1. HCO adsorbed on Mo(110) precovered with 1.7 (CH3)3CN per nm², 1.75 nm² cell: r2SCAN+rVV10//rev-vdW-DF2 (remark: the same calculation in rev-vdW-DF2 missed its lab check on clean surfaces) ΔEf (vs. CH₄(g), H₂O(g), H₂(g)) 0.15 eV
2. N on O's site in amorphous InGaZnO4 of low density (5.53 g/cm³), at an O site originally bonded to Zn at 1.96 Å, In at 2.05 Å, In at 2.07 Å, Fermi level at the conduction band minimum, against ½N2 and ½O2: r2SCAN (remark: a learned potential made the glass; not checked against measurements, and a related check on crystals missed; one site in one model; includes a lasting rearrangement of the glass; the holes would rather be in the valence band) ΔEf (charge +1) 5.72 eV
3. F interstitial in an amorphous In-Ga mixed oxide (In:Ga = 1:1 by moles of metal), at a site where it rests at charge -1 as a fluoride ion, with F bonded to In at 2.16 Å, In at 2.18 Å, Fermi level at the conduction band minimum, against ½F2: HSE06 (remark: a learned potential made the glass; not checked against measurements; one site in one model; includes a lasting rearrangement of the glass) ΔEf (charge -1) -3.15 eV
4. missing O atom near the interface of amorphous HfO₂ with amorphous InGa₃Zn₂O₈, 0.9 Å into the amorphous HfO2 from interface 2, at a site bonded to 2 Hf + 1 Zn, Fermi level at the VBM of amorphous InGa3Zn2O8, against O2 molecules: r2SCAN (remark: one site in one model; not converged with the cell's size; a lower structure may be missing; not checked against measurements) ΔEf, charge state +2 0.11 eV
5. NH₂NH(ads) on Ir(111) with an initial acetylacetonate coverage of 1.9 per nm², 1.61 nm² cell, acac: acetylacetonate: optB88-vdW//rev-vdW-DF2 (remark: the same calculation in rev-vdW-DF2 missed its lab check on clean surfaces) formation energy referenced to gas-phase NH₃ and H₂ 0.73 eV
6. P2 on Al/Ni-terminated NiAl(110): rev-vdW-DF2 (remark: this method missed its lab check; some starts fell apart, so it may be short-lived) formation energy referenced to gas-phase PH₃ and H₂ -1.58 eV
7. CH₃C(CH)CH₂ on Ru(10-15): rev-vdW-DF2 (remark: this method missed its lab check) formation energy referenced to gas-phase CH₄ and H₂ 2.23 eV
8. V_O near an interface of HfO₂/SiO₂/Si(110), 3.5 Å into the amorphous HfO2 from interface 2, the first interface of SiO2 with HfO2, at a site bonded to 3 Hf, Fermi level at the VBM of Si, against O2 molecules: r2SCAN (remark: one site in one model; the defect moves or rebonds away from this site; a lower structure may be missing; not checked against measurements) ΔEf, charge state +2 3.88 eV
9. CH2CHC(O)CHCC adsorbed on Rh(211): r2SCAN+rVV10//rev-vdW-DF2 (remark: the same calculation in rev-vdW-DF2 missed its lab check; the slab's lower magnetic state isn't used) ΔEf (vs. CH₄(g), H₂O(g), H₂(g)) 6.21 eV
10. RuH2(PF3) adsorbed on Ru/Si-terminated CsCl-type RuSi(110): r2SCAN+rVV10//rev-vdW-DF2 (remark: the same calculation in rev-vdW-DF2 missed its lab check) formation energy w.r.t. Ru(s) + HF(g) + PH₃(g) + H₂(g) -2.89 eV
11. CHC adsorbed on the (10-12) facet of TaSi₂ with Si as the terminating layer: RPBE//rev-vdW-DF2 (remark: the same calculation in rev-vdW-DF2 missed its lab check) formation energy referenced to gas-phase CH₄ and H₂ 2.82 eV
12. substitutional F at the O site in amorphous Ga₂O₃, at an O site originally bonded to Ga at 1.81 Å, Ga at 1.87 Å, Ga at 1.92 Å, Fermi level at the conduction band minimum, against ½F2 and ½O2: HSE06 (relaxed in HSE06) (remark: a learned potential made the glass; not checked against measurements; one site in one model; includes a lasting rearrangement of the glass) ΔEf (charge -1) 0.28 eV
13. substitutional N on the O site in amorphous In-Zn-O (In:Zn = 1:2), at an O site originally bonded to Zn at 1.88 Å, In at 2.03 Å, In at 2.05 Å, Fermi level at the conduction band minimum, against ½N2 and ½O2: HISS (remark: a learned potential made the glass; not checked against measurements, and a related check on crystals missed; one site in one model) ΔEf (charge +1) 5.88 eV, ΔEf (charge -1) 3.76 eV
14. Cl interstitial in amorphous In-Ga-Zn-O (In:Ga:Zn = 3:1:1), at a site where it rests at charge -1 as a chloride ion, with Cl bonded to In at 2.56 Å, Zn at 2.85 Å, In at 2.93 Å, Fermi level at the conduction band minimum, against ½Cl2: HSE06 (remark: a learned potential made the glass; not checked against measurements; one site in one model; includes a lasting rearrangement of the glass) ΔEf (charge -1) -0.36 eV
15. CH₃C(CH₂)CH₂(ads) on Si-terminated MoSi₂(112), tetragonal phase: optB88-vdW//rev-vdW-DF2 (remark: the same calculation in rev-vdW-DF2 missed its lab check) formation energy referenced to gas-phase CH₄ and H₂ 2.39 eV
16. TiI₂ on Si-terminated TiSi(210) (b < c < a setting): RPBE//rev-vdW-DF2 (remark: the same calculation in rev-vdW-DF2 missed its lab check) ΔEf (vs. Ti(s), HI(g), H₂(g)) -3.19 eV